Simulation summary

compound & system & theory & remark & mean initial-state O 1s binding-energy shift (relative to the same atoms without the defect) [eV] \\
\hline
amorphous InGaZnO₄ with a low mass density of 4.75 g cm⁻³ & 16 O atoms (those within 4 Å of the defect) at an O vacancy holding two H (charge 0; as two H on metals; the missing O was bonded to 2 In, 1 Ga and 1 Zn; nearest metals In at 2.0 Å, Ga at 2.3 Å, In at 2.5 Å, Zn at 2.5 Å and Zn at 3.4 Å) & r²SCAN & not checked against measurements; a learned potential made the glass & 0.00 \\